DFT results

## Mg8AlV15O32 (R-3m)
r2SCAN+U results
formation energy from the elements: -2.74 eV atom⁻¹